DFT results

Ti<sub>3</sub>C<sub>2</sub> [Fddd, orthorhombic] / r2SCAN / L* 71 / CIELAB a* 3 / CIE 1976 b* coordinate 2 / chroma (C*<sub>ab</sub>) 4